Computed values

| Crystal | Symmetry | Method | Total magnetic moment per atom [μ_B/atom] |
|---|---|---|---|
| BiCuTlCl₆ | C2 | r²SCAN | 0.11 |